* trisilicon tetranitride (Si₃N₄) in No. 176, 20 GPa, relaxed from P63/m: GFN1-xTB (tight binding) relative enthalpy ΔH vs. the I-43d polymorph -2.22 meV per atom
* WHfO4 in Cmmm: MACE-MPA-0 (machine-learned potential) (remark: doubtful: it relaxed to a cell whose proportions differ from the given one's by over 8%) softest optical mode frequency at q = 0 (negative if unstable) -186.2 cm⁻¹
* ordered PbSe₀.₆Te₀.₄ in No. 12, (001) biaxial strain, ε = +0.5%: GFN1-xTB (tight binding) energy difference ΔE with respect to the unstrained lattice 0.593 meV per atom, mean biaxial stress (tension positive) 0.681 GPa
* wurtzite AlP in P63mc, -2% uniaxial strain along [1-100]: PBEsol energy difference ΔE with respect to the unstrained lattice 3.133 meV per atom, longitudinal stress in uniaxial tension (+) or compression (−) -2.428 GPa
* CN₃VW₃ in No. 156: PET-MAD-S 1.6 (machine-learned potential) formation energy per atom -0.44 eV atom⁻¹
* MoC in P3m1, -1.5% biaxial strain in the (0001) plane: LDA (remark: doubtful: the average over energy may be far from the value at the Fermi level itself, and can even change the other way) density of states within about 0.4 eV of the Fermi energy 0.426 states/eV per atom
* BiClO₂Sr in No. 63: LDA mean atomic volume 18.6 Å^3/atom
* BrFeNiP, 2D form, +1.6% in-plane uniaxial strain perpendicular to the shortest lattice vector, other dimensions fixed: PBEsol (remark: without LO-TO splitting) ω_max(Γ) 429 cm⁻¹
* Al₂CoPt in No. 123: PBE computed bandgap 0.00 eV
* N₂NbTi in No. 123: r²SCAN formation energy per atom -1.53 eV atom⁻¹
* CdMnTe₃Zn in No. 44: PET-OMat-S (machine-learned potential) mean atomic volume 32.5 Å^3/atom
* cadmium monoantimonide (CdSb) in No. 61, (001) biaxial strain, ε = +1.5%: LAK energy difference ΔE with respect to the unstrained lattice 2.568 meV per atom, mean biaxial stress (tension positive) 0.935 GPa